Calculated properties

HSE06 on r²SCAN geometries gives an O atom (neighbours Ga at 1.88 Å (which has 5 O), Zn at 1.95 Å (4 O), In at 2.11 Å (6 O); 2.21 Å from the defect) at an O vacancy (charge +2; the missing O was bonded to 1 In and 2 Ga; nearest metals Ga at 2.1 Å, Ga at 2.2 Å, In at 2.8 Å, In at 3.4 Å and In at 3.5 Å) in amorphous In-Ga-Zn-O (In:Ga:Zn = 3:1:1) (remark: such values missed their lab check; a learned potential made the glass) a ¹⁷O C_Q of -3.04 MHz and an EFG tensor asymmetry of 0.86.
HSE06 predicts that interstitial O near the Si(001)/Si₂N₂O interface (8.2 Å into the Si from interface 1, bonded to 2 Si at charge 0) (remark: one site in one model; shallow levels aren't counted) has a stable charge state throughout the Si band gap of 0.00 e.
r2SCAN predicts that magnesium and zirconium co-doped zinc blende AlN, 25 at.% Mg and 25 at.% Zr on the cation sublattice (stress-free, Al₂₄Mg₁₂Zr₁₂N₄₈ SQS supercell, one configuration) (remark: not checked against measurements) has a relative energy (wurtzite phase = 0) of 171.1 meV per formula unit.
PBEsol ΔSCF on r²SCAN geometries gives a Hf atom (bonded to 1 H at 2.00 Å and 6 O at 2.06 to 2.48 Å; bonded to the added H; 2.7 Å into the orthorhombic Hf0.5Zr0.5O2 from the electrode's outer plane that the polarization points away from) at interstitial H (1.8 Å into the orthorhombic Hf0.5Zr0.5O2 from the electrode's outer plane that the polarization points away from) in a stack of orthorhombic Hf0.5Zr0.5O2 between TiN(111) electrodes (remark: atoms' shifts narrowly missed their lab check; one small model of the interface; the stack's own moments are left out; a final state screened by an electron from the metal, up to 1 eV under the poorly screened one; the oxide's binding energies are probably too high) an offset of the solid's Fermi-referenced Hf 4f binding energy from the vacuum-referenced Hf 4f ionization energy of gaseous HfF₄ of -8.76 eV.
PBEsol on r²SCAN geometries gives dissolved La in tungsten carbide in P6̄m2 (Δμ_i ≤ 0 and vacancy E_f ≥ 0 as the only bounds on the rich limits, no limits from other compounds) (remark: the same calculation in r2SCAN missed its lab check; may not be converged with the cell's size; this route is in doubt) an equilibrium activation energy Q for diffusion via W vacancies in the W-rich limit, measured from its lowest-energy site of 9.49 eV and an activation energy for W-vacancy-mediated diffusion at equilibrium under C-rich conditions, referenced to the most stable site of 9.00 eV.
RPBE//r²SCAN+rVV10 gives the reaction Co* + Cl* + Hdmae(g) → Co(dmae)* + HCl(g) (dmae = 2-dimethylaminoethoxide) at a top Co atom (originally bonded to 5 Cl) on (101̄4) CoCl₂ surface (1.49 nm² surface cell) (remark: not checked against measurements) a reaction energy of ligand uptake of 0.41 eV.
PBEsol gives Ru interstitial migration in rhombohedral perovskite lanthanum aluminate (path: the lowest for long-range travel, charge +1) (remark: rough, as the host's stress is far from linear; a rival form or path lies close; an unconfirmed saddle; depends on the cell's size; not checked against measurements) a migration volume (positive if pressure raises the barrier) of 4.1 Å3.
r²SCAN+rVV10//rev-vdW-DF2 gives the reaction cyclo[CCCHCHCHCH]* → cyclo[CCCCHCHCH]* + H* on Si-terminated tetragonal WSi2(112) precovered with 14.5 Si per nm² (surface cell area 1.24 nm²) (remark: the same calculation in rev-vdW-DF2 missed its lab check on clean surfaces' barriers; the barrier may be far too high, as the path may not begin at the reactant's lowest pose; the surface itself rearranges; the search may have missed a lower arrangement of the layer) a transition-state destabilisation relative to the clean surface, both energies referenced to the gas (positive = less stable) of 0.02 eV.
RPBE//rev-vdW-DF2 gives Ni(CH2CHCH2)2 adsorbed on Al/Ni-terminated NiAl(110) precovered with 6.4 CH3 per nm² (0.94 nm² cell) (remark: the same calculation in rev-vdW-DF2 missed its lab check on clean surfaces) an E_ads (negative if bound) of 0.34 eV.
ωB97M-V/C-PCM//B3LYP-D4 predicts that Hf–O bond cleavage in Hf(OH)₃-OHf(OH)₃ (HfO₂ cluster model) by HO₂⁻ in aqueous solution with the anion's O–O bond left intact (3 additional explicit water molecules, 1 M etchant, pathway in which the metal first binds the incoming group) (remark: this method missed its lab check; the change with temperature is unreliable; the metal has fewer neighbors than in many solids, so may react far more easily than its film; the metal may hold too few waters; ωB97M-V's barriers on metals are below measured ones; forms with a further bridge, which can be much lower, were left out) has a log10 of the Eyring rate constant per bond (s⁻¹) at 80 °C and 1 M etchant of 5.7.
r2SCAN predicts that a Ga atom (bonded to 5 O; 2.70 Å from the defect) at interstitial H (charge +1; as a hydroxyl; nearest metals Ga at 2.3 Å, Ga at 2.5 Å, Ga at 2.5 Å, Ga at 2.7 Å and Ga at 3.2 Å) in amorphous In-Ga-O with In:Ga = 1:5 (remark: not checked against measurements; a learned potential made the glass; without the cell's charged background, about 0.2 eV higher per unit of positive charge; with the core hole its sign may differ) has a ΔE_B(Ga 1s, initial state) with respect to the pristine-film Ga average of 0.01 eV and a change in the atom's initial-state Ga 1s binding energy on introducing the defect of 0.06 eV.
r²SCAN + T-matrix and Boltzmann transport gives a Co interstitial in 3C-silicon carbide in F4̄3m (charge state +1, 2 unpaired electrons, free-carrier scattering neglected) (remark: this method missed its lab check on dopants that give free carriers; the defect's scattering is probably a little low; leaves out scattering by the defect's spin or reorientation; may not be converged in the phonon mesh; rough, as it's largely extrapolated to long waves) a lattice thermal conductivity κ_L (300 K, 1e21 defects/cm³) of 77.9 W/m·K.
CCSD(T)//ωB97X-D3(BJ) gives the gas-phase abstraction Ta(CH3)3Cl2 + H → Ta(CH2)(CH3)2Cl2 + H2 (remark: the same calculation in ωB97M-V missed its lab check on activation energies; its basis overbinds saddles with such heavy atoms, so the barrier is probably too low) an enthalpy of the doublet transition state relative to the separated reactants at 298 K of 27.1 kJ/mol.
optB86b-vdW on r²SCAN geometries gives vacancy-assisted Be migration in vanadium aluminum carbide in P6₃/mmc (substitutional on the Al site, paired with V_Al) (remark: not checked against measurements; activation energies built on it missed their lab check) a migration energy in the (001) plane of 0.79 eV and an E_saddle,max (solute hops) − E_min (solute–vacancy pair) of 0.73 eV.
a mean-field microkinetic model on optB88-vdW//rev-vdW-DF2 (worse than guessing on published processes) predicts that thermal ALD MoSi₂ (substrate: hexagonal MoSi₂(101̄1), termination: Si, pulse order: MoF₅, SiH₂I₂) (doses: 10 Pa for 2 s then 100 Pa for 10 s, with 5 s purges) (remark: this model missed its lab check; some by-products' volatility is assumed; saturation is unsure, as dense layers rebuild the surface; no growth of MoSi2, with solid MoI2 favoured; that may be false, as this functional puts deposition too far uphill) has a net number of Mo atoms deposited per unit area per cycle at 100 °C of 0.00 atoms/nm², a net number of Si atoms deposited per unit area per cycle at 100 °C of 0.00 atoms/nm², a net number of Mo atoms deposited per unit area per cycle at 200 °C of 0.00 atoms/nm² and a net number of Si atoms deposited per unit area per cycle at 200 °C of -0.0054 atoms/nm².
r2SCAN predicts that Fe on Ga's site at the threading edge (a-type) dislocation in gallium nitride in P6₃mc (Burgers vector 1/3⟨11-20⟩, line along [0001], glide plane (1-100), core structure: 8 ring, one defect per 10.4 Å of line) has a d_min(Fe–X) in bulk, X = any neighboring atom, charge state 0 of 1.97 Å, a Löwdin charge of Fe in the bulk, charge state 0 of 1.57 e, a Hirshfeld-projected atomic moment of iron in the bulk for defect charge 0 of 3.91 μB and a bulk defect relaxation volume (q = 0) of 0.9 Å3.